With HSE06, we obtain for Sn substituting for Bi in a sheet of SiBiTe3 (25% Sn) a work function of 5.18 eV.

With r2SCAN, we obtain for a (010) film of Ca2Ga3Al (about 9 Å thick (on the ordered crystal's own axes)) a work function of 3.74 eV.

Calculations on the (110) surface of rubidium potassium gold arsenide (RbKAuAs) (Ama2, orthorhombic) (7.3 Å thick film) with vdW-DF3-opt1 yield a work function of 2.68 eV.

With r2SCAN, we obtain for a thin film exposing the (100) face of intermetallic Pd2In3 (thickness ~11 Å, Tl replacing the outermost In atoms) a work function of 4.22 eV.

With PBEsol, we obtain for the (010) surface of intermetallic WPt2 (Immm, orthorhombic) (3.9 Å thick film) a work function of 5.49 eV.

With HSE06, we obtain for the (001) surface of Ni2Cu (C2/c) (10.1 Å film) (remark: doubtful) a work function of 4.34 eV.

With PBEsol, we obtain for the (101) surface of ThCr2Si2-type As2BaRh2 (3.8 Å thick film) a work function of 4.37 eV.

With HSE06, we obtain for the (101) surface of intermetallic Mg2Pd (I4/mcm, tetragonal) (8.4 Å thick film) a work function of 3.76 eV.

Calculations on the (10-11) surface of intermetallic Nb6Ru7 (R-3m, rhombohedral) (13.1 Å thick film) with HSE06 yield a work function of 4.03 eV.

With r2SCAN, we obtain for the (100) surface of intermetallic Ti2Pd2In (P4/mbm, tetragonal) (3.7 Å thick film) a work function of 3.94 eV.

Calculations on a (0001) film of Pd3Ni (about 9 Å thick, with Co for the outermost Pd) with r2SCAN yield a work function of 4.76 eV.

Calculations on the (11-20) surface of TiMnSb (P63/mmc) (6.7 Å film) with LDA (remark: doubtful) yield a work function of 4.26 eV.